transition-state theory on r2SCAN+rVV10 predicts that the etch step *ReF2 + *F → ReF3(g) (the Re is an adatom, and takes F from the terrace) on Re(0001) + 1.0 F nm⁻² (terrace) (A = 1.05 nm² per surface cell) (remark: not checked against measurements; the products lie above the transition state) has a log10 of the rate constant of crossing the barrier in s⁻¹ (25 °C) of 1.8, a log10 of the rate constant of crossing the barrier in s⁻¹ (250 °C) of 6.7 and a log10 of the rate constant of crossing the barrier in s⁻¹ (600 °C) of 9.2.
transition-state theory on rev-vdW-DF2//r2SCAN+rVV10 predicts that the reaction C (second layer) + Si (top layer) → C (top layer) + Si (second layer) (direct exchange between the top two layers; the two bonded atoms swap places directly, with no adatom or vacancy to help) on adsorbate-free Si(001)-(2×1) strained biaxially by −1.5% in the surface plane (lateral cell area of 2.29 nm²) (remark: not checked against measurements; a bare dimer is flat rather than buckled in some state) has a log10 of the rate constant of crossing the barrier in s⁻¹ (400 °C) of -3.2, a log10 of the rate constant of crossing the barrier in s⁻¹ (600 °C) of 0.6, a log10 of the rate constant of crossing the barrier in s⁻¹ (800 °C) of 2.9 and a log10 of the rate constant of crossing the barrier in s⁻¹ (1000 °C) of 4.6.
transition-state theory on rev-vdW-DF2//r2SCAN+rVV10 predicts that the reaction N-H* + Hf(NEt2)4 → N-Hf(NEt2)3* + HNEt2 (first ligand exchange) on β-Si3N4(0001) substrate with reactive-site densities of 6.0 NH2/nm² and 6.0 NH/nm² (lateral cell area of 1.50 nm²) (remark: r2SCAN+rVV10 missed its lab check on barriers) has a log10 of the rate constant of crossing the barrier in s⁻¹ (from the adsorbed state, 100 °C) of -3.1, a log10 of the rate constant of crossing the barrier in s⁻¹ (from the adsorbed state, 200 °C) of 0.2, a log10 of the rate constant of crossing the barrier in s⁻¹ (from the adsorbed state, 300 °C) of 2.4 and a log10 of the rate constant of crossing the barrier in s⁻¹ (from the adsorbed state, 400 °C) of 3.9.
transition-state theory on HSE06-D3(BJ)//r2SCAN+rVV10 with a ωB97M-V cluster correction gives the reaction GeH3C4H9(g) → GeH2C4H9* + H* (dissociative adsorption) at the two atoms of one dimer (bare Si and bare Si) on chlorine-passivated (2×1) reconstruction of the silicon (001) surface, outside the reaction site (lateral cell area of 2.36 nm²) (remark: r2SCAN+rVV10 missed its lab check on barriers) a log10 of the rate constant of crossing the barrier in s⁻¹ (from the adsorbed state, 400 °C) of 10.1, a log10 of the rate constant of crossing the barrier in s⁻¹ (from the adsorbed state, 600 °C) of 10.7, a log10 of the rate constant of crossing the barrier in s⁻¹ (from the adsorbed state, 800 °C) of 11.2 and a log10 of the rate constant of crossing the barrier in s⁻¹ (from the adsorbed state, 1000 °C) of 11.4.
transition-state theory on HSE06-D3(BJ)//r2SCAN+rVV10 predicts that the ligand transfer F* + AlCl(CH3)2 → Cl* + AlF(CH3)2, which hands Cl to the added Al atom (originally bonded to 5 F) on α-AlF3(01-12) with a single AlF3 ad-unit (A = 1.92 nm² per surface cell) (remark: r2SCAN+rVV10 missed its lab check on barriers; a higher saddle may lie on the way; a more strongly bound state lies off this path; the barrier may be largely the molecule's release from another site; the products lie above the transition state) has a log10 of the rate constant of crossing the barrier in s⁻¹ (from the adsorbed state, 150 °C) of -7.2, a log10 of the rate constant of crossing the barrier in s⁻¹ (from the adsorbed state, 250 °C) of -3.1 and a log10 of the rate constant of crossing the barrier in s⁻¹ (from the adsorbed state, 350 °C) of -0.3.
transition-state theory on HSE06-D3(BJ)//r2SCAN+rVV10 with a ωB97M-V cluster correction predicts that the reaction Si2H6(g) → Si2H5* + H* (dissociative adsorption; Si2H5 goes to the Ge atom and H to the Si atom) at two bonded surface atoms (bare Si and bare Ge) on otherwise H-terminated Si(110) (lateral cell area of 1.25 nm²) (remark: r2SCAN+rVV10 missed its lab check on barriers) has a log10 of the rate constant of crossing the barrier in s⁻¹ (from the adsorbed state, 800 °C) of 9.9 and a log10 of the rate constant of crossing the barrier in s⁻¹ (from the adsorbed state, 1000 °C) of 10.2.
transition-state theory on rev-vdW-DF2//r2SCAN+rVV10 predicts that the reaction O-H* + SiH3(NiPr2) → O-SiH2(NiPr2)* + H2 (first ligand exchange) on hydroxylated α-cristobalite SiO2(101) (single silanols, 4.9 OH/nm²) (lateral cell size 1.63 nm²) (remark: r2SCAN+rVV10 missed its lab check on barriers) has a log10 of the rate constant of crossing the barrier in s⁻¹ (from the adsorbed state, 100 °C) of -7.3, a log10 of the rate constant of crossing the barrier in s⁻¹ (from the adsorbed state, 200 °C) of -3.3, a log10 of the rate constant of crossing the barrier in s⁻¹ (from the adsorbed state, 300 °C) of -0.6 and a log10 of the rate constant of crossing the barrier in s⁻¹ (from the adsorbed state, 400 °C) of 1.2.
transition-state theory on RPBE//r2SCAN+rVV10 gives the etch step *Ni + *F → NiF(g) (the Ni is an adatom, and takes F from the terrace) on NiAl(110) with 1.1 F per nm² on its terrace (0.92 nm² cell) (remark: not checked against measurements; another form of the site takes a further ligand with no barrier; the products lie above the transition state) a log10 of the rate constant of crossing the barrier in s⁻¹ (25 °C) of 10.1, a log10 of the rate constant of crossing the barrier in s⁻¹ (250 °C) of 11.1 and a log10 of the rate constant of crossing the barrier in s⁻¹ (600 °C) of 11.6.
transition-state theory on RPBE//r2SCAN+rVV10 gives the etch step *OH + *OH → *O + H2O(g) (H2O forming from OH and a neighbouring OH; once the site has reacted with 2 HF) on (110)-oriented rutile TiO2 with a bare surface (A = 1.15 nm² per surface cell) (remark: not checked against measurements; sensitive to the slab's thickness; the initial surface may have a lower form; the products lie above the transition state) a log10 of the rate constant of crossing the barrier in s⁻¹ (25 °C) of -4.2, a log10 of the rate constant of crossing the barrier in s⁻¹ (250 °C) of 3.2 and a log10 of the rate constant of crossing the barrier in s⁻¹ (600 °C) of 7.1.
transition-state theory on ωB97M-V//r2SCAN+rVV10 predicts that the reaction O-H* + HfCp2Me2 → O-Hf(C5H5)2Me* + CH4 (first ligand exchange) on monoclinic HfO2(-111) with hydroxyl coverages of 2.3 OH/nm² (terminal) and 2.3 OH/nm² (bridging) (lateral cell area of 1.31 nm²) (remark: r2SCAN+rVV10 missed its lab check on barriers) has a log10 of the rate constant of crossing the barrier in s⁻¹ (from the adsorbed state, 100 °C) of 7.1, a log10 of the rate constant of crossing the barrier in s⁻¹ (from the adsorbed state, 200 °C) of 8.3, a log10 of the rate constant of crossing the barrier in s⁻¹ (from the adsorbed state, 300 °C) of 9.1 and a log10 of the rate constant of crossing the barrier in s⁻¹ (from the adsorbed state, 400 °C) of 9.6.
transition-state theory on ωB97M-V//r2SCAN+rVV10 gives the reaction NH2* + H* → NH3(g) (recombinative desorption) at two neighbouring top atoms (Ga-NH2 and Ga-H) on otherwise H-covered GaN(0001) (H on three top atoms in four, 1.05 nm² cell) (remark: r2SCAN+rVV10 missed its lab check on barriers; the products lie above the transition state; the surface rearranged as it relaxed) a log10 of the rate constant of crossing the barrier in s⁻¹ (700 °C) of 4.3, a log10 of the rate constant of crossing the barrier in s⁻¹ (900 °C) of 5.9 and a log10 of the rate constant of crossing the barrier in s⁻¹ (1100 °C) of 7.1.
transition-state theory on RPBE//r2SCAN+rVV10 predicts that the reaction AsH2C(CH3)3(g) → AsHC(CH3)3* + H* (dissociative adsorption) at the two atoms of one dimer (bare Ge and bare Ge) on clean Ge(001)-(2×1) (lateral cell area of 2.56 nm²) (remark: r2SCAN+rVV10 missed its lab check on barriers) has a log10 of the rate constant of crossing the barrier in s⁻¹ (from the adsorbed state, 300 °C) of 7.3, a log10 of the rate constant of crossing the barrier in s⁻¹ (from the adsorbed state, 400 °C) of 8.1 and a log10 of the rate constant of crossing the barrier in s⁻¹ (from the adsorbed state, 500 °C) of 8.7.